compound & theory & remark & adatom hop rate per path along the second-easiest diffusion direction at 25 °C [s⁻¹] & adatom hop rate per path along the second-easiest diffusion direction at 100 °C [s⁻¹] & adatom hop rate per path along the second-easiest diffusion direction at 250 °C [s⁻¹] & adatom hop rate per path along the second-easiest diffusion direction at 400 °C [s⁻¹] \\
\hline
Cu_1 on W(211) & transition-state theory on PBEsol & the same calculation in r2SCAN+rVV10 missed its lab check on barriers & 0.00018 & 0.32 & 1600 & 180000 \\